DFT results

[r2SCAN+rVV10] single In atom adsorbed on the pristine β-Mo2N(001) surface, before reaction with the surface (remark: this method missed its lab check; the slab's magnetism may be an artefact): E_b = E_slab + E_atom − E_slab+atom = 3.14 eV
[rev-vdW-DF2] a single Zn adatom on α-cristobalite SiO2(101) with 2.4 OSiMe3 and 2.4 OH per nm², unreacted with the surface (remark: the same calculation in r2SCAN+rVV10 missed its lab check; an atom lies within the surface): E_b = E_slab + E_atom − E_slab+atom = 0.17 eV
[GGA-PBEsol] single niobium atom supported on bare m-HfO2(-111), before reaction with the surface (remark: the same calculation in r2SCAN+rVV10 missed its lab check; rests on an intact structure that is metastable against reacting with the surface; the program warned about an electronic state): E_b = E_slab + E_atom − E_slab+atom = 3.11 eV
[HSE06+D3(BJ)//r2SCAN+rVV10] a single Sn adatom on β-Si3N4(10-10) with 4.5 NH2 and 4.5 NH per nm², unreacted with the surface (remark: the same calculation in r2SCAN+rVV10 missed its lab check; may include a change of the surface itself): E_b = E_slab + E_atom − E_slab+atom = 1.53 eV